DFT results

crystal  symmetry  theory  shear modulus [GPa]  Young's modulus [GPa]
Er2PtAu  Pmc21  r2SCAN  34  92